Calculated properties

Compound; Symmetry; Method; Remark; Density of states within about 0.2 eV of the Fermi level [states/eV per atom]
BaAl2Sn3; No. 191; TM; doubtful; 0.517
Ag2LaZn3; No. 191; LDA; -; 0.483